At the r²SCAN level, Sr₂YGaS₅ in Cmc2₁ shows an electron DOS effective mass of 0.47 m_0, a Nc at 300 K of 8e+18 per cm³, an energy difference between the first and second conduction bands of 0.25 eV, a hole effective mass mh* of 1.2 m_0, a density of states effective mass of holes of 1.5 m_0 and an effective density of states in the valence band at 300 K of 4.5e+19 per cm³.

According to r2SCAN+rVV10, K₆AgBr₅ in C2/m has an electron DOS effective mass of 2.4 m_0, a Nc at 300 K of 9.4e+19 per cm³, an energy difference between the first and second conduction bands of 0.24 eV, a hole effective mass mh* of 8.9 m_0, a density of states effective mass of holes of 11 m_0 and an effective density of states in the valence band at 300 K of 9.4e+20 per cm³.

At the r2SCAN+rVV10 level, K₆InTe₄Cl in P6₃mc shows an electron DOS effective mass of 0.37 m_0, a Nc at 300 K of 5.6e+18 per cm³, an energy difference between the first and second conduction bands of 0.34 eV, a hole effective mass mh* of 1.3 m_0, a density of states effective mass of holes of 1.5 m_0 and an effective density of states in the valence band at 300 K of 4.8e+19 per cm³.

At the r2SCAN+U level, BiNiRhO₆ in P4₂nm shows an electron DOS effective mass of 4.4 m_0, a Nc at 300 K of 2.3e+20 per cm³, an energy of the next same-spin conduction band above the lowest conduction band of 0.15 eV, a hole effective mass mh* of 4.9 m_0, a density of states effective mass of holes of 10 m_0 and an effective density of states in the valence band at 300 K of 8.1e+20 per cm³.